Computed values

monoclinic P21/c Hf$_{0.5}$Zr$_{0.5}$O$_{2}$ co-doped with Sr (6.25%) and Nb (12.5%) on the cation sublattice, stress-free, one quasi-random Hf13Zr13Nb4Sr2O64 cell
functional: r2SCAN+rVV10
Born effective charge Z* of Nb (average): 6.08 e
Born effective charge Z* of Hf (average): 5.24 e
Born effective charge Z* of Zr (average): 5.32 e
Born effective charge Z* of Sr (average): 2.64 e
Born effective charge Z* of O (average): -2.61 e